First-principles data

According to GGA-PBEsol, orthorhombic Al₂TaNbO₈ (space group Pnc2) (pressure: 12 GPa) has a lattice parameter along the a axis of 4.697 angstrom, a length of lattice vector b of 4.405 angstrom, a lattice parameter c of 11.13 angstrom, a ρ_calc of 6.570 g cm⁻³, a nearest-neighbor distance averaged over all atoms of 1.861 angstrom and a mean bond length between the Al site and its 6 nearest neighbours of 1.867 angstrom.
According to LDA, cinnabar-type HgSe (space group P3221) has a theoretical direct gap E_g,dir of 0.796 eV. Measurements on HgSe (F-43m) find a band gap of 0.0 eV (zero-gap material).